{"compound": "PdAuSn2", "space_group": "P-3m1, no. 164", "system": "(11-20)-oriented surface, 4.2 Å film", "method": "DFT (PBEsol)", "work function [eV]": 4.42}
{"compound": "Fe4Se3S", "system": "freestanding sheet", "method": "DFT (PBEsol)", "remark": "doubtful", "work function [eV]": 4.39}
{"compound": "epsilon-FeSi-type NiSi", "system": "(001)-oriented surface, 11.2 Å film", "method": "r2SCAN meta-GGA", "work function [eV]": 4.78, "measured": "NiSi (Pnma): work function 4.82 eV"}
{"compound": "Sc2PtZn", "system": "(110) thin film, about 9 Å thick", "method": "DFT (PBEsol)", "work function [eV]": 3.71}
{"compound": "WSiGe", "space_group": "Pmmn, no. 59", "system": "(010)-oriented surface, 16.0 Å film", "method": "DFT-LDA", "work function [eV]": 4.68}
{"compound": "CdO", "space_group": "Fm-3m", "system": "(110) surface, 5.0 Å film", "method": "DFT (PBEsol)", "work function [eV]": 4.91}
{"compound": "WMo", "space_group": "Imma, no. 74", "system": "(001)-oriented surface, 13.3 Å film", "method": "DFT-LDA", "work function [eV]": 4.95}
{"compound": "Ta2TiC3", "space_group": "I4/mmm, no. 139", "system": "(110)-oriented surface, 8.8 Å film", "method": "DFT-LDA", "remark": "doubtful", "work function [eV]": 4.02}
{"compound": "TiV4Si3", "space_group": "I4/mcm, no. 140", "system": "(101)-oriented surface, 4.2 Å film", "method": "r2SCAN meta-GGA", "work function [eV]": 4.25}
{"compound": "Ta2Si", "space_group": "I4/mcm, no. 140", "system": "(101)-oriented surface, 9.8 Å film", "method": "DFT (PBEsol)", "work function [eV]": 3.88}
{"compound": "Ca2Pd2Ge", "space_group": "Fdd2, no. 43", "system": "(100)-oriented surface, 7.4 Å film", "method": "DFT (PBEsol)", "work function [eV]": 3.49}
{"compound": "GaAl3N4", "space_group": "R-3m, no. 166", "system": "(11-20)-oriented surface, 4.4 Å film", "method": "DFT (PBE)", "work function [eV]": 4.53}